First-principles data

Q: What does LAK on r²SCAN geometries give for a Zn atom (bonded to 4 O; 3.12 Å from the defect) at an O vacancy holding one H (charge +1; as H on metal; the missing O was bonded to 1 Ga and 2 Zn; nearest metals Zn at 1.7 Å, Zn at 1.9 Å, Ga at 2.4 Å, Zn at 2.8 Å and Zn at 2.8 Å) in amorphous Ga-Zn-O with Ga:Zn = 1:5 (remark: such values missed their lab check; a learned potential made the glass)?
A: The electric quadrupole interaction constant C_Q(⁶⁷Zn) is 28.8 MHz.

Q: What does LAK on r²SCAN geometries give for a Zn atom (bonded to 4 O; 2.76 Å from the defect) at interstitial H (charge +1; as a hydroxyl; nearest metals Zn at 2.3 Å, Zn at 2.4 Å, Zn at 2.8 Å, Zn at 2.8 Å and Zn at 2.8 Å) in amorphous In-Zn oxide (In:Zn = 1:5) (remark: such values missed their lab check; a learned potential made the glass)?
A: The electric quadrupole interaction constant C_Q(⁶⁷Zn) is 24.4 MHz.

Task: estimate the r2SCAN result for a Zn atom (bonded to 4 O; 3.34 Å from the defect) at interstitial H (charge -1; as H on metal; nearest metals In at 1.8 Å, Zn at 1.9 Å, Zn at 2.1 Å, In at 2.9 Å and In at 2.9 Å) in amorphous In-Zn-O with In:Zn = 1:2 (remark: such values missed their lab check; a learned potential made the glass; usually not the lowest form at this charge; the sign means little, as η is near 1).
Answer: electric quadrupole interaction constant C_Q(⁶⁷Zn) 13.5 MHz and η_Q 0.91

Task: estimate the LAK on r²SCAN geometries result for a Zn atom (bonded to 4 O at 1.89 to 2.01 Å) in amorphous Ga-Zn-O with Ga:Zn = 1:1 (pristine, quenched model 3) (remark: such values missed their lab check; a learned potential made the glass).
Answer: electric quadrupole interaction constant C_Q(⁶⁷Zn) -18.7 MHz